Simulation summary

| formula | symmetry | theory | result |
|---|---|---|---|
| kotulskite (PdTe) | P63/mmc | r2SCAN meta-GGA | shear modulus 19 GPa; Young's modulus 54 GPa |
| Cd2AsI | Pna21 | r2SCAN meta-GGA | bulk modulus 30 GPa |